Computed values

We ran r2SCAN on VW₃B₂ (Cm) and found that its net moment is 0.00 μB per atom. When BiGaGe₆O₁₆ (P1̄) is calculated with r2SCAN, the net moment is 0.00 μB per atom. When YBiHf₂O₈ (P2) is calculated with PBEsol, the net moment is 0.00 μB per atom. We ran r2SCAN on TiTaC (Pnma) and found that its net moment is 0.00 μB per atom.